Formula, Space group, Case, Theory, Remark, Result
Bi₂Sb₂S₃Se₃, -, "Sn at the Sb position (6-fold site) in a sheet, 1 in 12", HSE12s, -, total spin magnetic moment of the cell 1 μ_B; largest local spin magnetic moment μ_spin 0.225 μ_B
Mg3Cd2Zn3O8, P3m1, "neutral Zn vacancy (site 2 of 3), 48-atom cell", PBEsol+D3(BJ), "doubtful: the moment doesn't fit the electron count, so bands are partly filled on this k-mesh", total spin magnetic moment of the cell 1.62 μ_B; largest local spin magnetic moment μ_spin 0.372 μ_B
HgZn₂S₃ (mercury zinc sulfide), Cm, "Sb at the S position (next to 2 Hg and 2 Zn), 1 in 15", DFT (PBEsol), doubtful: it relaxed to a cell whose proportions differ from the given one's by over 8%, total spin magnetic moment of the cell 0.857 μ_B; largest local spin magnetic moment μ_spin 0.150 μ_B
SiO2, P6322, "Cu substituting for Si, 1 in 12", DFT (r2SCAN), -, total spin magnetic moment of the cell 3 μ_B; largest local spin magnetic moment μ_spin 1.150 μ_B
AgF₂H, R-3m, "neutral F-site vacancy, 32-atom cell", DFT (PBEsol), "doubtful: the moment doesn't fit the electron count, so bands are partly filled on this k-mesh", total spin magnetic moment of the cell 0.556 μ_B; largest local spin magnetic moment μ_spin 0.068 μ_B
Mn₄SnO₈ (manganese tin oxide), C2/m, "S at the O position (site 2 of 3), 1 in 16", optB88-vdW+U, not the ground state, total spin magnetic moment of the cell 32 μ_B; largest local spin magnetic moment μ_spin 3.916 μ_B
Ba2VPO7, Cm, "neutral O vacancy (site 1 of 5), 33-atom cell", r2SCAN+rVV10, -, total spin magnetic moment of the cell 2 μ_B; largest local spin magnetic moment μ_spin 1.189 μ_B
rock-salt CdS, Fm-3m, "Sc substituting for Cd, 1 in 16", hybrid DFT (HSE06), doubtful, total spin magnetic moment of the cell 0.000 μ_B; largest local spin magnetic moment μ_spin 0.000 μ_B
SnB₂TiO₆, R-3, "Bi at the Ti position, 1 in 4", HISS, -, total spin magnetic moment of the cell 1 μ_B; largest local spin magnetic moment μ_spin 0.233 μ_B
TlNa₂SbI₆, R3, "neutral Na-site vacancy (site 1 of 2), 30-atom cell", DFT (r2SCAN), "doubtful: the moment doesn't fit the electron count, so bands are partly filled on this k-mesh", total spin magnetic moment of the cell 0.556 μ_B; largest local spin magnetic moment μ_spin 0.100 μ_B
CaPb2Br6, -, "Te substituting for Br (next to 3 Pb) in a sheet, 1 in 18", DFT-LDA, -, total spin magnetic moment of the cell 1 μ_B; largest local spin magnetic moment μ_spin 0.613 μ_B
TaO₂ (tantalum oxide), I4₁/a, "vanadium at the Ta position, 1 in 8", DFT (r2SCAN), "doubtful: the moment doesn't fit the electron count, so bands are partly filled on this k-mesh", total spin magnetic moment of the cell 3.191 μ_B; largest local spin magnetic moment μ_spin 2.172 μ_B
3R β-CuCNS, R3m, "Mo at the Cu position, 1 in 8", r2SCAN+rVV10, -, total spin magnetic moment of the cell 1 μ_B; largest local spin magnetic moment μ_spin 0.384 μ_B
Ba₃ZrTi₂O₉ (barium zirconium titanium oxide), Amm2, "F at the O position (next to 1 Ti), 1 in 18", DFT (r2SCAN), -, total spin magnetic moment of the cell 1 μ_B; largest local spin magnetic moment μ_spin 0.293 μ_B
Li2VGeO5, P4/nmm, "Sn substituting for Ge, 1 in 4", DFT (PBEsol), -, total spin magnetic moment of the cell 4 μ_B; largest local spin magnetic moment μ_spin 0.734 μ_B
HfSnS₄ (hafnium tin sulfide), -, "P at the S position (next to 1 Hf and 2 Sn) in a sheet, 12.5% P", TASK, -, total spin magnetic moment of the cell 1 μ_B; largest local spin magnetic moment μ_spin 0.385 μ_B
SrMnCr₂O₈ (strontium manganese chromium oxide), P-3, "Mo at the Cr position, 1 in 6", r2SCAN+rVV10, not the ground state, total spin magnetic moment of the cell 15 μ_B; largest local spin magnetic moment μ_spin 4.060 μ_B
A-site-ordered spinel Cr₄GaCuS₈, -, "neutral Cu on the S site (next to 3 Cr and 1 Cu), 28-atom cell", r2SCAN+rVV10, "not the ground state; doubtful: the moment doesn't fit the electron count, so bands are partly filled on this k-mesh", total spin magnetic moment of the cell 24.21 μ_B; largest local spin magnetic moment μ_spin 2.979 μ_B
scheelite-type VLuO₄, I4₁/a, "La at the vanadium position, 12.5% La", r2SCAN+D3(BJ)-ATM, -, total spin magnetic moment of the cell 2 μ_B
VMnMgP₂O₈F₂, P-1, "neutral O-site vacancy (site 3 of 4), 30-atom cell", SOGGA, -, total spin magnetic moment of the cell 12 μ_B; largest local spin magnetic moment μ_spin 4.159 μ_B
ZrSnPtS6, P3m1, "Ta substituting for Zr, 1 in 4", r2SCAN+D3(BJ), doubtful, total spin magnetic moment of the cell 0.124 μ_B; largest local spin magnetic moment μ_spin 0.039 μ_B
KAs₄O₆Br, P6/mmm, "neutral native Br interstitial, 36-atom cell", GAM, -, total spin magnetic moment of the cell 0.999 μ_B; largest local spin magnetic moment μ_spin 0.339 μ_B
SrCu2O4, I41/a, "Pt substituting for Cu, 1 in 8", TM, -, total spin magnetic moment of the cell 0.999 μ_B; largest local spin magnetic moment μ_spin 0.457 μ_B
AgHS, Aem2, "P substituting for S, 1 in 8", rVV10, doubtful, total spin magnetic moment of the cell 0.323 μ_B; largest local spin magnetic moment μ_spin 0.086 μ_B